Within DFT (PBEsol), a (110)-oriented CoCuAl$_2$ surface (P4/mmm) (film 6.1 angstroms in thickness) is found to have a net magnetization of 0.05 μB/atom.
Within DFT (PBEsol), a (11-20)-oriented TiCrC$_2$ surface (R-3m) (film 5.9 angstroms in thickness) (remark: doubtful) is found to have a surface energy per unit area of 3.11 J/m2.
Ga$_3$Te$_2$Se (Cm) was studied in PBE+D3(BJ), where its orientationally averaged effective hole mass (harmonic average) equals 0.345 m₀.
Experimentally, ZnS (zincblende, F-43m) has an electron affinity of 3.9 eV. Within DFT (PBEsol), the (10-10) surface of wurtzite ZnS (P63mc) (9.8 Å film) is found to have an EA of 3.70 eV.
Within DFT-LDA, a neutral selenium antisite on the sulfur site in a sheet of ordered GaSe$_{0.5}$S$_{0.5}$ (simulation box of 48 atoms) is found to have an EA of 4.05 eV.
a (010)-oriented YScN$_2$ surface (C2/m) (film 6.6 angstroms in thickness) was studied in DFT-LDA, where its ionization potential equals 2.97 eV.
ordered Sn$_{0.75}$Ge$_{0.25}$Sb (P-3m1) was studied in DFT (PBE) (remark: doubtful: the cell and its end members may not have kept one structure), where its enthalpy of mixing ΔH$_{mix}$ from the P63/mmc end members GeSb and SnSb equals 6.579 meV per atom.
The neutral tin vacancy (4-fold site) in spinel Sn$_3$N$_4$ (Sn-rich limit, 28-atom supercell) was studied in DFT (PBE), where its energy of formation equals 7.36 eV.